Computed values

With r2SCAN meta-GGA, we obtain for Y2VN2O2 (space group No. 187) (under an applied pressure of 2.5 GPa) a net spin moment of 0.14 μB per atom.

Calculations on Pb2CoZnSe4 (space group P4/mmm) with revTPSS (remark: doubtful) yield a net spin moment of 0.18 μB per atom.

Calculations on Na4CuO3 (sodium copper oxide) (space group No. 9) with DFT-LDA yield a net spin moment of 0.12 μB per atom.

With PBE+U, we obtain for Mn2Ni2W2O9 (manganese nickel tungsten oxide) (space group No. 165) a net spin moment of 0.80 μB per atom.

With DFT (PBE), we obtain for Nb2VN3 (niobium vanadium nitride) (space group No. 71) a net spin moment of 0.17 μB per atom.

With HSE06 hybrid DFT, we obtain for K3Mn2Cl7 (potassium manganese chloride) (space group No. 139) a net spin moment of 0.83 μB per atom.

With DFT (PBE), we obtain for the V-Mn-Sn compound VMn2Sn (space group No. 225) (remark: doubtful) a net spin moment of 0.25 μB per atom.

With DFT (PBE), we obtain for CoAg (space group R-3m) a net spin moment of 0.87 μB per atom.

Calculations on V3SbF12 (space group Im-3m) with r2SCAN meta-GGA yield a net spin moment of 0.38 μB per atom.

With DFT (PBEsol), we obtain for the Al-Co compound AlCo (space group No. 129) a net spin moment of 0.49 μB per atom.

With LDA (VWN), we obtain for CoPd3Ni2 (space group C2/m) (-4.5% uniaxial strain along [001]) a net spin moment of 0.69 μB per atom.

With DFT (PBEsol), we obtain for the Mn-Fe-Pd-Ni compound MnFePd3Ni3 (space group No. 115) (+0.5% uniaxial deformation along [110]) a net spin moment of 1.21 μB per atom.

Calculations on the Ru-Co compound Ru5Co (space group No. 164) (+1.5% (0001) biaxial strain) with DFT (PBE) yield a net spin moment of 0.19 μB per atom.

Calculations on ZrVS4 (zirconium vanadium sulfide) (space group No. 164) (+1% (0001) biaxial strain) with DFT-LDA yield a net spin moment of 0.17 μB per atom.

Calculations on MnS (manganese sulfide) (space group No. 166) ((0001)-plane biaxial strain: +3.6%, cell clamped out of plane) with DFT-LDA yield a net spin moment of 0.00 μB per atom.

With DFT-LDA, we obtain for Pr2O3 (space group P-3m1) a net spin moment of 0.80 μB per atom.